DFT results

Zn2Ga2N2SO [Pm] | SevenNet-l3i5 (machine-learned potential) | formation energy -0.64 eV/atom
orthorhombic Sr2Sc2Ag2Te3Se3 [Amm2] | AM05 | formation energy -1.21 eV/atom
Ga2AlN2As [P3m1] | r2SCAN meta-GGA | formation energy -0.49 eV/atom
rhombohedral diindium tritelluride [R-3c] | r2SCAN meta-GGA | formation energy -0.35 eV/atom; vs observed: In2Te3 (β, F-43m): formation enthalpy = -199 kJ/mol
tetragonal Zr3SnO8 [I-42m] | GGA-PBEsol | formation energy -3.03 eV/atom
stannite Ag2CdGeSe4 [I-42m] | DFT-LDA (remark: doubtful: it includes the strain energy of another functional's geometry) | formation energy -0.21 eV/atom
monoclinic Zn2CdIn3P3Se3 [Cm] | PET-MAD-S 1.6 (machine-learned potential) | formation energy -0.59 eV/atom
monoclinic TaPt2S3Se3 [Cm] | r2SCAN meta-GGA (remark: doubtful: it includes the strain energy of another functional's geometry) | formation energy -0.59 eV/atom
Hf3Ti2In [Cmmm] | r2SCAN meta-GGA | formation energy -0.09 eV/atom
orthorhombic Hf2TiRu4Al [Pmmm] | MACE-MPA-0 (machine-learned potential) | formation energy -0.77 eV/atom
WPd5Cu4 [P4/mmm] | HSE06 hybrid DFT (remark: doubtful: it includes the strain energy of another functional's geometry) | formation energy -0.15 eV/atom
Sr2CaP4 [Fdd2] | HSE06 hybrid DFT | formation energy -1.03 eV/atom
rhombohedral Co2AgSn4 [R-3m] | r2SCAN meta-GGA | formation energy 0.08 eV/atom
tetragonal Ca6ZnAl [I4/mmm] | GGA-PBEsol | formation energy -0.11 eV/atom
trigonal Cd5HgTe6 [P31m] | GGA-PBEsol | formation energy -0.33 eV/atom
Rb4IBr3F4 [Amm2] | HSE06 hybrid DFT | formation energy -1.88 eV/atom
AuAg [Pmma] | HSE06 hybrid DFT (remark: doubtful: it includes the strain energy of another functional's geometry) | formation energy -0.05 eV/atom; vs observed: Ag0.5Au0.5 (alloy, Fm-3m): formation enthalpy = -0.95 kcal/mol, or -0.0412 eV/atom (solid solution)
Li2Ba2ThS5 [C2/m] | GGA-PBEsol | formation energy -1.91 eV/atom
Co3IrAl4 [Pmmm] | HSE06 hybrid DFT | formation energy -0.62 eV/atom
AuCu2Zn [I-4m2] | optB88-vdW (remark: doubtful: it includes the strain energy of another functional's geometry) | formation energy -0.11 eV/atom
LaPd7As2 [I4/mmm] | MACE-MPA-0 (machine-learned potential) | formation energy -0.54 eV/atom
tetragonal HfCoSi [I4/mmm] | r2SCAN meta-GGA | formation energy -0.75 eV/atom
orthorhombic Ti8NbWN10 [Cmmm] | r2SCAN meta-GGA | formation energy -1.68 eV/atom
Pt2Se3S [P2/m] | TM (remark: doubtful: it includes the strain energy of another functional's geometry) | formation energy -0.36 eV/atom
orthorhombic BiNO4 [Aem2] | r2SCAN+D3(BJ)-ATM | formation energy -0.74 eV/atom
In5P4As [I-4] | r2SCAN meta-GGA | formation energy -0.37 eV/atom
orthorhombic Tl2LiAgI2Cl2 [Pmm2] | BEEF-vdW | formation energy -1.02 eV/atom
HgTl4S2 [P-1] | PET-MAD-S 1.6+D3(BJ) (machine-learned potential) | formation energy -0.37 eV/atom
tetragonal Y4Mn3Re3Ni2Si8 [I-42m] | SevenNet-l3i5 (machine-learned potential) | formation energy -0.64 eV/atom
cubic Ti2OsRu3Si2 [Pn-3m] | PET-OMAD-S (machine-learned potential) | formation energy -0.86 eV/atom
monoclinic MgSc5Cu4Ni2 [Cm] | r2SCAN+rVV10 (remark: doubtful: it includes the strain energy of another functional's geometry) | formation energy -0.30 eV/atom
triclinic MoCo3Si2Ge2 [P1] | r2SCAN meta-GGA | formation energy -0.13 eV/atom